First-principles data

HfTaB₃ in Cmcm; DFT (r2SCAN); ε2^inter(0.5 eV): 52; ε2^inter(0.75 eV): 39; ε2^inter(1 eV): 33; ε2^inter(1.25 eV): 28; ε2^inter(1.5 eV): 25; ε2^inter(2 eV): 21
La₅RuSi₂ in Pbam; DFT (r2SCAN); ε2^inter(3 eV): 16; ε2^inter(5 eV): 8.7